Calculations on the gas-phase protolysis SiH(N(CH3)2)3 + PH3 → CH3N(CH3)Si(N(CH3)2)(PH2)N(CH3)CH3 + H2 with ωB97X-D3(BJ) yield an activation entropy at 298 K and 1 bar (from separated reactants, singlet path) of -160.7 J/(mol K) and a zero-point contribution to the activation enthalpy (from separated reactants, singlet path) of 3.4 kJ/mol.
With ωB97X-D3(BJ), we obtain for the gas-phase abstraction Ru(C6H6)(chd) + Br → Ru(cyclo[CH2CHCHCHCHCH])(C6H6) + HBr (chd: 1,3-cyclohexadiene) an activation entropy at 298 K and 1 bar (from separated reactants, doublet path) of -134.6 J/(mol K) and a zero-point contribution to the activation enthalpy (from separated reactants, doublet path) of -17.5 kJ/mol.
With ωB97X-D3(BJ), we obtain for the gas-phase Cp protonolysis CpTa(CO)4 + HCOOH → Ta(HCOO)(CO)4 + CpH an activation entropy at 298 K and 1 bar (from separated reactants, singlet path) of -175.4 J/(mol K) and a zero-point contribution to the activation enthalpy (from separated reactants, singlet path) of -11.9 kJ/mol.
Calculations on the gas-phase protolysis Ru(EtCp)(dmpd) + HCOOH → Ru(HCOO)(dmpd) + EtCpH (EtCpH: 1-ethylcyclopentadiene, dmpd: 2,4-dimethylpentadienyl) with ωB97X-D3(BJ) yield an activation entropy at 298 K and 1 bar (from separated reactants, singlet path) of -167.2 J/(mol K) and a zero-point contribution to the activation enthalpy (from separated reactants, singlet path) of -2.8 kJ/mol.
With ωB97X-D3(BJ), we obtain for the gas-phase reaction ZrCl2F2 + HF → ZrClF3 + HCl an activation entropy at 298 K and 1 bar (from separated reactants, singlet path) of -137.0 J/(mol K) and a zero-point contribution to the activation enthalpy (from separated reactants, singlet path) of -3.4 kJ/mol.
With ωB97X-D3(BJ), we obtain for the gas-phase ligand exchange Ir(acac)3 + AlH3 → IrH(acac)2 + AlH2(acac) (acac: acetylacetonate) an activation entropy at 298 K and 1 bar (from separated reactants, singlet path) of -153.7 J/(mol K) and a zero-point contribution to the activation enthalpy (from separated reactants, singlet path) of 12.0 kJ/mol.
Calculations on the gas-phase reaction MoO2Cl2 + HBr → MoO2BrCl + HCl with ωB97X-D3(BJ) yield an activation entropy at 298 K and 1 bar (from separated reactants, singlet path) of -146.9 J/(mol K) and a zero-point contribution to the activation enthalpy (from separated reactants, singlet path) of -2.5 kJ/mol.
Calculations on the gas-phase reaction RuO(NH2)F3 + NH3 → RuO(NH2)2F2 + HF with ωB97X-D3(BJ) yield an activation entropy at 298 K and 1 bar (from separated reactants, singlet path) of -166.7 J/(mol K) and a zero-point contribution to the activation enthalpy (from separated reactants, singlet path) of 0.7 kJ/mol.
Calculations on the gas-phase oxidative addition Mo(EtCp)2 + NH3 → MoH(EtCp)2(NH2) with ωB97X-D3(BJ) yield an activation entropy at 298 K and 1 bar (from separated reactants, singlet path) of -179.0 J/(mol K) and a zero-point contribution to the activation enthalpy (from separated reactants, singlet path) of 2.5 kJ/mol.
With ωB97X-D3(BJ), we obtain for the gas-phase reaction SiBr4 + CH3C(O)OH → SiBr3OC(CH3)(O) + HBr an activation entropy at 298 K and 1 bar (from separated reactants, singlet path) of -174.4 J/(mol K) and a zero-point contribution to the activation enthalpy (from separated reactants, singlet path) of -5.6 kJ/mol.
With ωB97X-D3(BJ), we obtain for the vapor-phase conversion of Hf(CH3O)4 and NH2 into Hf(CH3O)3(HCHO) and NH3 by an abstraction mechanism an activation entropy at 298 K and 1 bar (from separated reactants, doublet path) of -162.3 J/(mol K) and a zero-point contribution to the activation enthalpy (from separated reactants, doublet path) of 4.8 kJ/mol.
Calculations on RuH2(PF3)3 + N2O → RuH2(O)(PF3)3 + N2 (O transfer, gas phase) with ωB97X-D3(BJ) yield an activation entropy at 298 K and 1 bar (from separated reactants, singlet path) of -131.7 J/(mol K) and a zero-point contribution to the activation enthalpy (from separated reactants, singlet path) of -8.8 kJ/mol.
Calculations on the gas-phase ligand exchange AlH(CH3CH(CH3)O)(CH3) + SiH4 → AlH2(CH3CH(CH3)O) + SiH3CH3 with ωB97X-D3(BJ) yield an activation entropy at 298 K and 1 bar (from separated reactants, singlet path) of -167.1 J/(mol K) and a zero-point contribution to the activation enthalpy (from separated reactants, singlet path) of 12.9 kJ/mol.
With ωB97X-D3(BJ), we obtain for the gas-phase abstraction Ti(N(CH3)2)2Cl2 + H → Ti(CH3NCH2)(N(CH3)2)Cl2 + H2 an activation entropy at 298 K and 1 bar (from separated reactants, doublet path) of -97.2 J/(mol K) and a zero-point contribution to the activation enthalpy (from separated reactants, doublet path) of -6.3 kJ/mol.
Calculations on the gas-phase protolysis Ti(N(CH3)2)3Cp + HI → Ti(N(CH3)2)3I + CpH with ωB97X-D3(BJ) yield an activation entropy at 298 K and 1 bar (from separated reactants, singlet path) of -152.5 J/(mol K) and a zero-point contribution to the activation enthalpy (from separated reactants, singlet path) of 12.7 kJ/mol.
Calculations on the gas-phase protolysis Pt(MeCp)(CH3)3 + (CH3)2NNH2 → Pt(CH3N(CH3)NH)(MeCp)(CH3)2 + CH4 with ωB97X-D3(BJ) yield an activation entropy at 298 K and 1 bar (from separated reactants, singlet path) of -210.8 J/(mol K) and a zero-point contribution to the activation enthalpy (from separated reactants, singlet path) of -7.4 kJ/mol.